A C atom (bonded to H and 2 O, and to W of the surface) of intact adsorbed HCOOH on bare W(110) (coverage 0.88 per nm²) was studied in PBEsol ΔSCF on r2SCAN+rVV10 geometries (remark: its lab check passed, but had no case like this), where its C 1s binding energy (referenced to the Fermi level, calibrated to one measured line) equals 286.46 eV.

Within r2SCAN, an O atom (bonded to 1 In, 1 Ga and 2 Zn; 3.56 Å from the defect) at an O vacancy holding one H (charge +1; as H on metal; the missing O was bonded to 2 In and 2 Ga; nearest metals Ga at 1.8 Å, Ga at 2.1 Å, In at 2.5 Å, In at 2.5 Å and Zn at 3.2 Å) in In-Ga-Zn oxide (amorphous, 4:2:3 metal atomic ratio) (remark: such values missed their lab check; a learned potential made the glass) is found to have a ¹⁷O quadrupolar coupling constant C_Q of -2.37 MHz and a quadrupolar asymmetry parameter ηQ of 0.67.

Within r2SCAN+rVV10, an F atom (in F3S; bonded to S; F-S 1.69 Å) of reacted SF4 (split into F3S (on Ru) and F (on Ru)) on Ru(0001) (clean surface) (coverage 0.99 per nm²) (remark: other products may be lower) is found to have a height above the topmost non-hydrogen atom of the adsorbate-free surface of 3.0 angstrom.

Within r2SCAN+rVV10, XeF2 on Si(100)(2×1) with a single OH and a single H on each dimer, the OH groups aligned on one side of the row (coverage 0.85 per nm², reacted: split into Xe (unbound) and 2 × F (on Si), 2 Xe-F bonds opened) (remark: not checked against measurements; other products may be lower) is found to have an adsorption energy with surface reaction, referenced to the gas-phase molecule (exothermic negative) of -7.21 eV.

Within HSE06 on r2SCAN geometries, Tl-doped In2O3 (Ia-3, 6.25% of In sites substituted, 1.9×10²¹ cm⁻³) (periodic array of neutral dopants, site beside 6 O, at the undoped r2SCAN lattice, site symmetry 2, no spin-orbit coupling) (remark: not checked against measurements; another form is close in energy, and other methods may prefer it) is found to have a doping-induced valence band edge shift (aligned at the host cores) of 0.010 eV, a valence-band-edge spectral weight after doping of 98 %, a Tl character of the VBM of 1.3 %, a CBM energy of the doped crystal relative to the pristine CBM, after alignment at the host cores of -0.140 eV, a conduction-band-edge spectral weight after doping of 98 % and a Tl contribution to the conduction band minimum of 7.9 %.

Within HSE06 on r2SCAN+rVV10 geometries, GaN in the flat-layer P6_3/mmc-type hexagonal structure (planarity imposed), 8.33% of cation sites occupied by Gd (clamped to the wurtzite phase's (0001) plane at +3% biaxial strain, one quasi-random Ga44Gd4N48 cell) (remark: not checked against measurements; 4f levels left out) is found to have a highest occupied eigenvalue with the wurtzite film's set to zero (anion alignment) of 0.39 eV and an E_CBM − E_CBM(wurtzite film), aligned at the anions of 0.27 eV.

Within RPBE, Al-site Mn in the Σ5 (310)/[001] symmetric tilt GB of RuAl with the CsCl structure (1.18 solute atoms per nm²) (remark: not checked against measurements; the functionals disagree on the sign) is found to have a segregation energy relative to the equivalent site in bulk RuAl (negative if bound), most stable site of -0.06 eV.

The reaction O-Hf(C5H5)(NMe2)2* + H → O-Hf(C5H5)(NMe2)* + HNMe2 (ligand's removal by a hydrogen atom; following O-H* + HfCp(NMe2)3 → O-Hf(C5H5)(NMe2)2* + HNMe2; the grafted Hf is bonded to one O of the surface) on α-cristobalite SiO2(101) with single silanols (one OH per surface Si) at 4.9 per nm² (1.63 nm² cell) was studied in ωB97M-V//r2SCAN+rVV10 (remark: not checked against measurements), where its relative energy of the transition state (zero = separated reactants) equals -0.14 eV.

one Ti atom on free-standing monolayer 1H-WSe2 with one Se vacancy in the upper face was studied in rev-vdW-DF2 on r2SCAN+rVV10 geometries (remark: the same calculation in r2SCAN+rVV10 missed its lab check), where its binding energy at the most stable site, relative to the free atom (positive = bound) equals 5.30 eV, its saddle-point energy for permeation relative to the free atom equals -1.70 eV, its energy at the most stable site relative to an adatom on the pristine sheet equals -3.55 eV and its energy relative to an adatom on the pristine sheet at the transition state for passing through equals 0.05 eV.

the reaction Ta(N(CH3)2)2* + H* → Ta(N(CH3)2)* + HN(CH3)2* on Al-terminated Al3Ta(110) was studied in RPBE//rev-vdW-DF2 (remark: the saddle is only one stage's, and another may be higher; DFT didn't follow the whole path), where its ΔE‡ from the separately adsorbed reactants equals 0.77 eV.

The reaction C5H9O2* + H* → C4H10 + CO2* at a full inhibitor layer of pivalic acid (bound by tBuCOOH + NH2* → C5H9O2* + NH3; 3.4 per nm²) on NH2/NH-terminated amorphous Si3N4 (4.3 NH2/nm², 4.3 NH/nm²) (1.16 nm² cell) was studied in rev-vdW-DF2//r2SCAN+rVV10 (remark: r2SCAN+rVV10 missed its lab check on layers' densities and losses; a higher saddle may lie on the way; an unconfirmed saddle; its edge-sharing tetrahedra may be unusually reactive; one patch of a glass that a learned potential made; the product isn't quite the equation's; the saddle may be that of another motion; the slab has a lower form), where its barrier height equals 4.12 eV.

Ir self-diffusion along the coherent interface of Ir(111) with Ru(0001) (matched at 1:1 surface cells, rotated by 0°, Ru strained by 0.5% and 0.5%) was studied in PBEsol (remark: the same calculation in r2SCAN missed its lab check; an idealized interface; metastable, as the host can rebuild around the defect), where its Ir self-interstitial migration energy along [-101] equals 0.53 eV and its Ir self-interstitial migration energy along [1-21] equals 0.53 eV.

A surface Ir atom (bonded to 2 H and 9 Ir; 1.1 Å below the adsorbate-free surface's top heavy atom) beside reacted H2 (split into 2 × H (on Ir)) on Ir(111) with a quarter monolayer of O adsorbed at fcc hollows in a (2×2) pattern (coverage 0.98 per nm²) was studied in RPBE ΔSCF on r2SCAN+rVV10 geometries (remark: other products may be lower), where its Ir 4f7/2 binding energy (referenced to the Fermi level, calibrated to one measured line) equals 60.51 eV and its iridium 4f7/2 core-electron binding energy shift (ΔCEBE) from the same level in the substrate equals -0.30 eV.

a-In-Ga-Zn-O (In:Ga:Zn = 1:1:2) containing an H_i defect (162-atom sample no. 4) was studied in r2SCAN (remark: a learned potential made the glass; not checked against measurements; the RPA puts such levels lower in energy), where its level depth EC − ε(+1/-1) with each charge at its own most stable site (charge -1 limited to the hydride form) equals -1.07 eV and its EC − ε(+1/-1) with each charge state at its lowest-energy site equals -0.67 eV.

Within r2SCAN+rVV10, Pca2₁ ZrO2 with Ge on 12.5% of cation sites, the dopants filling neighbouring cation planes one after another along a (stress-free, Zr28Ge4O64 cell, uniform polarization reversal with oxygen crossing the cation planes, through Pbcm) is found to have a mean anion shift relative to the cation sublattice of 0.861 angstrom and an average dynamical charge per anion along the switching path of -2.04 e.

an isolated neutral Ag–Os atom pair (lowest electronic state found, the interaction energy over the bare nuclei's repulsion) was studied in scalar-relativistic r2SCAN (remark: not checked against measurements), where its interatomic screening function at 0.4 Å separation equals 0.0620, its interatomic screening function at 0.45 Å separation equals 0.0482, its interatomic screening function at 0.5 Å separation equals 0.0381, its interatomic screening function at 0.6 Å separation equals 0.0249, its interatomic screening function at 0.7 Å separation equals 0.0166 and its interatomic screening function at 0.8 Å separation equals 0.0110.

Within PBEsol on r2SCAN+rVV10 geometries, a freestanding HfO2 membrane with (010) faces and 12 cation layers, derived from the polar oIII polymorph (Pca2_1) (polar axis c, bare) (remark: not checked against measurements) is found to have a surface energy (mean of both faces) of 1.92 J/m^2, a relative energy with the bulk monoclinic (P21/c) phase set to zero of 322.1 meV per cation, a total energy of the corresponding bulk phase relative to the bulk m-phase (P21/c) of 60.0 meV per cation and an absolute vacuum-level difference between the two surfaces of 0.00 eV.

polar orthorhombic (Pca21) HfO2 with Ni on 6.25% of the cation sites and compensating vacancies on 3.12% of the O sites (stress-free, one quasi-random Hf30Ni2O62 cell, uniform polarization reversal with the polar and spacer layers swapping roles) was studied in r2SCAN+rVV10 (remark: not checked against measurements; another path to the same state is lower), where its activation barrier for ferroelectric switching equals 115.1 meV per formula unit.

An As atom (bonded to 4 In at 2.63 to 2.64 Å; 8.2 Å into the InAs from the interface) in a stack of Al2O3/InAs(001) stack (In-terminated substrate) was studied in r2SCAN ΔSCF on HSE06 geometries (remark: atoms' shifts narrowly missed their lab check; one small model of the interface), where its EB − ⟨EB⟩ for As 3d (average taken inside the InAs) equals -0.01 eV.

The reaction Hf(MeCp)2Me(OMe) → Hf(MeCp)2(OMe)* + Me* (Hf(MeCp)2Me(OMe) = methoxo(methyl)bis(methylcyclopentadienyl)hafnium) at a full inhibitor layer of 3-hexyne (bound by hexyne → C6H9* + ½ H2; 2.7 per nm²) on bare Cu(111) (1.48 nm² cell, gas at 10 Pa) was studied in transition-state theory on r2SCAN+rVV10 (remark: not checked against measurements; a product has no bond to the surface, and might desorb; an unconfirmed saddle; the inhibitors move aside, over an unknown barrier; with estimated vibrations), where its log10(net TOF / s⁻¹) at 150 °C, without competing reactions equals -29.2, its log10(net TOF / s⁻¹) at 250 °C, without competing reactions equals -24.3 and its log10(net TOF / s⁻¹) at 350 °C, without competing reactions equals -21.3.

wz-GaN:Be,Ge with 8.33% Be and 8.33% Ge as percentages of all cation sites (stress-free, one quasi-random Ga40Be4Ge4N48 cell, single domain) was studied in r2SCAN+rVV10 (remark: not checked against measurements), where its piezoelectric tensor component e33 equals 0.67 C/m2, its piezoelectric tensor component e31 equals -0.40 C/m2, its piezoelectric tensor component e15 equals -0.26 C/m2 and its e31,f equals -0.56 C/m2.

A Zn atom (bonded to 4 O; 3.46 Å from the defect) at an O vacancy (charge +2; the missing O was bonded to 2 In and 1 Zn; nearest metals In at 2.2 Å, Zn at 2.5 Å, Ga at 2.9 Å, In at 3.4 Å and Zn at 3.5 Å) in amorphous InGaZnO4 (cooled at 3 K/ps) was studied in HSE06 on r2SCAN geometries (remark: such values missed their lab check; a learned potential made the glass), where its ⁶⁷Zn quadrupole coupling C_Q (eQV_zz/h) equals -30.7 MHz.

A surface Co atom (bonded to 9 Co, and to 2 F of the adsorbate; 0.2 Å above the adsorbate-free surface's top heavy atom) beside reacted NF3 (split into N (on Co) and 3 × F (on Co)) on bare Co(0001) (coverage 1.19 per nm²) was studied in RPBE ΔSCF on r2SCAN+rVV10 geometries (remark: its lab check passed, but had no case like this; other products may be lower; about the mean of a spin-split line), where its cobalt 2p3/2 core-electron binding energy shift (ΔCEBE) from the same level in the substrate equals -0.29 eV.

Within HSE06 on r2SCAN+rVV10 geometries, rutile TiO2 with 1 Al for Ti and 1 Ta for Ti in 8 formula units (lowest arrangement found, (101) film clamped to the lattice of SnO2, space group P1) (remark: not checked against measurements; for one orientation of the dopants) is found to have a calculated electronic band gap of 3.68 eV.